Simulation summary

Calculations on a C atom (in C2H6N; bonded to 3 H and N; one of 2 alike) of the adsorbed product of the step SiMe3(NMe2) → SiMe3* + NMe2* on bare Si(100), with buckled dimers (p(2×2)) (coverage 0.85 per nm²) with PBEsol ΔSCF on r²SCAN+rVV10 geometries (remark: its lab check passed, but had no case like this; the product may have lower forms) yield an E_B(C 1s) (adsorbate-free surface E_vac = 0, calibrated to one experimental line) of 290.18 eV.
With r²SCAN with a full core hole, we obtain for an O atom (neighbours In at 2.10 Å (which has 6 O), In at 2.11 Å (5 O), Zn at 2.14 Å (4 O), In at 2.18 Å (4 O); 2.7 Å from the defect) at an O vacancy (charge 0; the missing O was bonded to 3 In and 1 Zn; nearest metals Zn at 1.9 Å, In at 2.0 Å, In at 2.1 Å, In at 2.3 Å and In at 3.7 Å) in a-In–Ga–Zn–O with cation ratio In:Ga:Zn = 4:1:1 (remark: such values missed their lab check; a learned potential made the glass; it may ionize in a larger cell) an O K-edge XAS onset shift vs. the same atom in the defect-free structure of -0.73 eV and an O K-edge NEXAFS centroid shift referenced to the same atom without the defect of 0.01 eV.
With HSE06+rVV10 on r²SCAN+rVV10 geometries, we obtain for one Pd atom on free-standing monolayer h-BN with a four-atom hole (one N and its three neighbours) whose 6 rim atoms each carry one H (remark: not checked against measurements) a barrier to cross the sheet from its landing position of 0.63 eV.
With r²SCAN with a full core hole, we obtain for an O atom (neighbours In at 2.11 Å (which has 6 O), In at 2.21 Å (6 O), In at 2.37 Å (6 O), In at 2.38 Å (5 O)) in a-In–Ga–Zn–O with cation ratio In:Ga:Zn = 5:1:3 (defect-free, quenched sample 2, 1 eV broadening, energy scale calibrated to ZnO's measured peak) (remark: such values missed their lab check; a learned potential made the glass) an O K-edge absorption onset at a cross section of 0.25 Mb of 531.27 eV, an O K-edge absorption centroid position in the 528–548 eV window of 537.61 eV, an O K-edge XANES peak energy (peak 1 of 2) of 532.8 eV and an O K-edge absorption peak energy (2nd of 2 peaks) of 537.6 eV.
Calculations on As_O in cubic yttrium(III) oxide with r2SCAN yield a Bader charge on As for defect charge state q = +5 of 1.60 e, a Bader charge on As for defect charge state q = +3 of 0.42 e, a Bader charge on As for defect charge state q = +1 of -0.72 e and a Bader charge on As for defect charge state q = -1 of -1.70 e.
Calculations on HCl/MgO(100) (11.4 molecules nm⁻² adsorbed on the clean surface) (1.41 nm² cell) with r²SCAN+rVV10 (remark: a rebuilt layer, which a real surface needn't reach) yield an initial mean Bader charge on lifted surface Mg with 5 bonds to added Cl of 1.74 e and a Bader charge after modification (mean), lifted surface Mg bonded to 5 added Cl of 1.74 e.
Calculations on one bromine atom incorporated on the molybdenum sublattice of Mo3Si at 4.1 Å below the silicon-terminated (110) face with RPBE on rescaled rev-vdW-DF2 geometries (remark: the same calculation in rev-vdW-DF2 missed its lab check on pure metals) yield a Br_Mo defect formation energy with chemical potentials fixed by gas-phase HBr minus ½ H2 for Br and the elemental solid for Mo of 5.21 eV.
With r2SCAN, we obtain for an O atom (bonded to 2 In and 2 Zn; 2.82 Å from the defect) at an O vacancy holding one H (charge +1; as H on metal; the missing O was bonded to 1 In and 3 Zn; nearest metals Zn at 1.9 Å, Zn at 1.9 Å, Zn at 2.5 Å, In at 2.7 Å and In at 3.3 Å) in amorphous ternary oxide containing indium and zinc in a mole ratio of 1 to 3 (remark: not checked against measurements; a learned potential made the glass; the structure isn't a minimum in HSE06; without the cell's charged background, about 0.2 eV higher per unit of positive charge; with the core hole its sign may differ) an O 1s XPS binding energy shift (initial-state approximation) referenced to the mean of all O sites in the defect-free film of 0.04 eV and an initial-state chemical shift of the O 1s XPS binding energy from the same atom's defect-free value of 0.01 eV.
With B2GP-PLYP-D3(BJ)//ωB97X-D3(BJ), we obtain for the gas-phase electron-impact dissociative ionization e + GeFI2 → GeFI⁺ + I + 2e (remark: not checked against measurements) a reaction threshold energy from thermochemistry at 0 K of 10.23 eV.
With PBEsol (partly with r²SCAN force constants) + T-matrix and Boltzmann transport, we obtain for Mg_i in diamond (carbon) (charge +2, no free-carrier scattering, 1e20 defects/cm³) (remark: the same calculation in r2SCAN missed its lab check on dopants that give free carriers; from a small supercell, whose images affect the defect strongly) a LTC at 300 K with a 20 nm boundary MFP of 55.1 W/m·K, a LTC at 300 K with a 100 nm boundary MFP of 124 W/m·K and a LTC at 300 K with a 1000 nm boundary MFP of 231 W/m·K.
With PBEsol on rescaled r²SCAN geometries, we obtain for a freestanding 0.62 nm (110) film of cobalt monosilicide (CoSi) [P213] (12 atomic layers, both faces Si-terminated and cut 0.58 Å above the next Co/Si layer) (remark: not checked against measurements) an excess energy with respect to bulk at 0 K of 0.504 eV/atom and an effective surface energy γ_eff at 0 K (excess energy per nominal area) of 2.38 J m-2.
With r2SCAN, we obtain for an O atom (bonded to 2 In and 1 Zn; to 3 In and 1 Zn without the defect; 3.87 Å from the defect) at interstitial H (charge -1; as a hydroxyl; nearest metals Ga at 2.5 Å, Ga at 2.6 Å, Zn at 2.6 Å, In at 2.7 Å and Ga at 2.8 Å) in InGaZnO4 quenched into the amorphous state at 270 K ps⁻¹ (remark: such values missed their lab check; a learned potential made the glass; it may ionize in a larger cell; metals trap two of the electrons, and in HSE06 such forms are almost never as stable as charge +1; includes a lasting rearrangement of the glass) a ¹⁷O quadrupolar coupling constant C_Q of 4.33 MHz and an asymmetry parameter η of the electric field gradient tensor of 0.65.
Calculations on a free-standing (001) film of 5 cation layers cut from monoclinic (P21/c) ZrO2 (bare) with one-shot HSE06 on r²SCAN+rVV10 orbitals and geometries (remark: not checked against measurements; the k-mesh can miss a band edge) yield a depth of the bulk conduction band minimum below the mean vacuum level of the two faces of 3.04 eV.
With DD-r²SCAN, we obtain for Y_La in hexagonal lanthanum(III) oxide (in its lowest form at each charge) (remark: not checked against measurements) an Ω_rel at q = 0 of -7.2 Å³, a dE_f/dε for biaxial strain in the (001) plane, tension positive, q = 0 of 77 meV/% and a dE_f/dε (uniaxial stress ∥ [100], tensile ε > 0, q = 0) of 15 meV/%.
Calculations on an O atom (bonded to 2 Si at 1.63 Å with an angle of 135°; 1.6 Å into the amorphous SiO2 from the Si/SiO2 interface at the channel's upper face) in a stack of HfO2-on-SiO2 dielectric stack on the (110) surface of silicon with PBEsol ΔSCF on HSE06 geometries (remark: atoms' shifts narrowly missed their lab check; one small model of the interface) yield a ΔBE(O 1s) vs. the interior mean of the a-SiO2 on the channel's top surface of -0.53 eV, an oxygen 1s chemical shift excluding final-state screening, referred to the average photoemission line inside the amorphous SiO2 on the upper surface of the channel of -0.30 eV and a screening contribution to the O 1s binding-energy shift, referenced to the average inside the amorphous SiO2 on top of the channel of -0.23 eV.
Calculations on AlH2(CH2CHCH2)* → AlH(CH2CHCH2)* + H* on Al/Ir-terminated IrAl(110) with optB88-vdW//rev-vdW-DF2 (remark: the same calculation in rev-vdW-DF2 missed its lab check; a bond is so stretched that an adsorbate may be little more than its pieces) yield a reaction barrier measured from the adsorbed reactant of 0.14 eV.
Calculations on an O atom (bonded to 4 In at 2.11 to 2.29 Å) in amorphous In2O3 (defect-free, quenched sample 3) with r2SCAN (remark: such values missed their lab check; a learned potential made the glass; the sign means little, as η is near 1) yield a ¹⁷O quadrupolar coupling constant C_Q of 2.86 MHz and an asymmetry parameter η of the electric field gradient tensor of 0.95.
Calculations on bis(ethylbenzene)molybdenum adsorbed on a full inhibitor layer of acetylacetone (enol) (bound by Hacac + OH* → C5H7O2* + H2O; 3.6 per nm²) on a-Al2O3 slab with 7.2 surface OH per nm² (1.11 nm² cell) with transition-state theory on r²SCAN+rVV10 (remark: not checked against measurements; crowded by its periodic images; one patch of a glass that a learned potential made; the slab has a lower form; with estimated vibrations) yield an activation energy for molecular desorption from the Arrhenius equation at 250 °C of 0.71 eV, a log10 of the attempt frequency for molecular desorption in s⁻¹ at 250 °C of 18.4, a decadic logarithm of the molecular desorption rate constant in s⁻¹ at 150 °C of 10.0, a decadic logarithm of the molecular desorption rate constant in s⁻¹ at 250 °C of 11.6 and a decadic logarithm of the molecular desorption rate constant in s⁻¹ at 350 °C of 12.7.
With PBEsol ΔSCF on r²SCAN+rVV10 geometries, we obtain for a C atom (bonded to 3 H and C) of intact adsorbed HexSH on Ru(0001), with a quarter layer of O in hcp hollows (2×2) (coverage 0.99 per nm²) (remark: its lab check passed, but had no case like this) a C 1s core-level binding energy relative to E_F (calibrated against one experimental peak) of 284.12 eV.
With r²SCAN molecular dynamics, we obtain for the recoil ejection of HCl from the surface of α-quartz SiO2(0001) with 9.7 geminal silanols per nm², then modified (added HCl: 0.7 per nm²) (kick along the outward normal to the group HCl as a whole, which has no covalent bonds to the surface and whose Cl is outermost, 1.44 nm² cell at 0 K) (remark: not checked against measurements) a min. recoil energy required for ejection of 0.391 eV and a threshold recoil energy divided by the unrelaxed removal energy of 0.71.
With rev-vdW-DF2, we obtain for adsorbed SiIN(C(CH3)(NCH(CH3)2))(CH(CH3)2) on the silicon-terminated (111) surface of NiSi2 a Si-I bond length of the adsorbed species of 2.52 Å.
With rev-vdW-DF2, we obtain for the band of the N-Si stretch of SiH3 bonded to N (mixed with the Si-N stretch of NH bonded to two Si; one mode per cell) at the reacting site after the step N-H* + SiH3(NiPr2) → N-SiH3* + HNiPr2 on β-Si3N4(0001) with 6.0 NH2 and 6.0 NH per nm² (1.5 nm² cell) (remark: such values missed their lab check in r2SCAN+rVV10; the product may have lower forms) a harmonic wavenumber of 933 1/cm.
With r²SCAN+rVV10, we obtain for polar orthorhombic (Pca21) HfO2 with Zr on 75% of the cation sites, with the dopants filling adjacent cation planes in turn, normal to the polar phase's c axis (stress-free, Zr24Hf8O64 cell, lowest unconstrained path found for polarization reversal in 32 formula units) a transition-state volume per cation of 33.75 Å³ and a calculated E_gap (at the transition state) of 4.74 eV.
With rev-vdW-DF2, we obtain for Co(PF3)2/Co(0001) (remark: a bond is so stretched that an adsorbate may be little more than its pieces; a ligand is bound by another atom than usual) a Bader net charge Q_ads of -0.09 e, a work function shift on adsorption at 1 adsorbate per 0.85 nm² of -0.03 eV and a highest harmonic vibrational frequency of the adsorbate of 823 1/cm.
With scalar-relativistic LDA, we obtain for the isolated neutral I–Ir diatomic system (lowest electronic state found, relative to the separate atoms) (remark: not checked against measurements; lacks spin-orbit coupling, which matters here) a pair potential V(r) at r = 2 Å of -1.787 eV and a pair potential V(r) at r = 2.2 Å of -3.635 eV.
Calculations on an H atom (of a hydroxyl; nearest O at 0.993 and 1.68 Å; its O has In at 2.15 Å (which has 6 O), In at 2.18 Å (6 O), In at 2.54 Å (6 O)) at interstitial H (charge +1; as a hydroxyl; nearest metals In at 2.6 Å, Zn at 2.6 Å, In at 2.7 Å, In at 2.9 Å and In at 3.0 Å) in amorphous ternary oxide containing indium and zinc in a mole ratio of 1 to 1 with r2SCAN (remark: such values missed their lab check, which had only other elements; a learned potential made the glass; includes a lasting rearrangement of the glass) yield a ²H QCC (C_Q) of 0.208 MHz and an asymmetry parameter η of the electric field gradient tensor of 0.05.
With ωB97M-V without VV10//ωB97X-D3(BJ), we obtain for gaseous WO2F (name: fluorodioxotungsten) (remark: not checked against measurements) a rotationally averaged electronic polarisability in the static limit of 6.41 Å³.
Calculations on the product complex of the gas-phase reaction Si(OCH3)3(CH2CH2CH3) + Si(NH2)4 → Si(NH2)3(NHSi(OCH3)2(CH2CH2CH3)) + CH3OH (singlet; second reactant: a molecular model of an amino group; surface modeled: silicon nitride) with ωB97X-D3(BJ) yield a r(H–O) for the bond made in the reaction of 0.98 Å and a bond order (Mayer) of the H–O bond formed on going from reactants to products of 0.94.
Calculations on the N dopant at the O site of amorphous Ga-Zn-O with cation ratio Ga:Zn = 1:1 (at an O site originally bonded to Ga at 1.89 Å, Zn at 1.94 Å, Zn at 1.97 Å, Zn at 2.05 Å) with HSE06 (relaxed in HSE06) (remark: a learned potential made the glass; not checked against measurements, and a related check on crystals missed; the RPA puts such levels lower in energy; one site in one model) yield an E_c − ε(+1/-1) of 1.54 eV.
With r²SCAN on r²SCAN+rVV10 geometries, we obtain for a freestanding (-111)-oriented monoclinic HfO2 (P21/c) thin film with a thickness of 6 cation layers (bare, doped with 1 Ta for Hf and 1 N for O per 44 Å² cell, dopants in the middle layers) (remark: not checked against measurements) a solution energy (taking up monoclinic TaON and giving off monoclinic HfO2) of 0.497 eV per Ta and an absolute difference in vacuum-level step between the doped and undoped films of 0.15 eV.
Calculations on [Fe(C4H5NO4)(H2O)3]+ in aqueous media (octahedral, sextet, ligand bound by 1 amine N and 2 carboxyl O; ligand, in any protonation state: iminodiacetate) with B3LYP-D4/C-PCM with no outer waters yield a largest harmonic wavenumber of 3813 1/cm.
Calculations on the removal of one surface atom as H2O(g) on initially bare rutile TiO2(110) surface at HCl coverage of 7.8 nm⁻² (1.15 nm² cell) with rev-vdW-DF2//r²SCAN+rVV10 (remark: not checked against measurements; a rebuilt layer, which a real surface needn't reach; an upper bound; sensitive to the slab's thickness) yield a removal energy at the easiest site found, with any ligands taken from the surface of 0.74 eV.